First-principles data

crystal; space group; case; theory; remark; specific surface energy [J m-2]
Ag8As; I4/mmm; (100) surface, 13.0 Å film; r2SCAN+SOC; doubtful: it includes the strain energy of another functional's geometry; 1.0